DFT results

* (100) BaZnAl3 surface (I-4m2), 11.2 Å film: r2SCAN+SOC (remark: doubtful: it includes the strain energy of another functional's geometry) E_surf 0.86 J/m2
* Au3Ag2In (P-6m2), (11-20) surface, 8.9 Å film: GGA-PBEsol E_surf 0.87 J/m2
* Cs3RbAu2Sb2 (Pm), P substituting for Sb (site 2 of 2), 1 in 8: GGA-PBEsol a-axis length 6.508 Å, cell length b 7.075 Å, lattice parameter c 7.244 Å, average of the 2 shortest interatomic distances from the doping site 2.365 Å, lattice volume change on a per-atom basis -1.361 %
* GaS (R-3m), Zn at the S position, 1 in 14: r2SCAN+rVV10 energy of substitution 4.45 eV
* Lu2MoO6 (I-42m), (101) surface, 3.9 Å film: r2SCAN+rVV10 electron affinity (EA) 3.16 eV
* (11-20) Rh3Cu surface (P-6m2), 5.3 Å film: r2SCAN+SOC D(E) averaged from about 0.2 eV below to about 0.2 eV above E_F 1.600 states/eV per atom
* Ga6Te5Se (Cm), two-dimensional crystal, 2 layers: MACE-MPA-0+D3(BJ) (machine-learned potential) cleaving energy 0.36 J/m2
* MoNiAs (P-62m): PET-OMat-S (machine-learned potential) enthalpy of formation -0.18 eV atom⁻¹
* Sn2PbGe2STe4 (P1): mBJ electron band mass 0.25 m_0
* WTi2O6 (C222), Sc at the W position, 1 in 4: HSE D(E) averaged from about 0.4 eV below to about 0.4 eV above E_F 0.078 states/eV per atom, near-E_F spin polarization 92.19 %, cell spin magnetic moment 5 μB, maximum atom-resolved spin moment 0.595 μB
* Rb2LiCdF6 (Fm-3m), Mg at the Li position, 1 in 4: HSE D(E) averaged from about 0.4 eV below to about 0.4 eV above E_F 0.324 states/eV per atom
* TmFe4Si2 (P42/mnm), (100) surface, 6.9 Å film: GGA-PBEsol E_surf 2.45 J/m2
* (110) MgSc2Co surface (P4/mmm), 4.4 Å film: PET-OMat-S (machine-learned potential) E_surf 1.04 J/m2
* TlHBr2 (I4/mcm): HISS computed band-gap energy 3.70 eV
* Ba2LaCu5S6 (C2/m), Sb at the S position (3-fold site), 1 in 12: GGA-PBEsol (remark: doubtful: it relaxed to a cell whose proportions differ from the given one's by over 8%) energy of substitution 2.14 eV
* Mg5CuNi2O8 (P4/mmm): r²SCAN (remark: doubtful) a-axis length 4.193 Å, lattice parameter c 8.361 Å